[GGA-PBEsol] hexagonal Y3PtAl3Ge2 (space group P-62m), neutral germanium monovacancy (VGe), 27-atom cell: density of electronic states g(E) within roughly 0.4 eV on either side of the Fermi level = 0.397 states/eV per atom
[r²SCAN+rVV10] TlCoB2O6 (space group R-3), neutral B vacancy, 30-atom cell, from the pure elements (remark: doubtful: it includes the strain energy of another functional's geometry): defect formation energy = 8.70 eV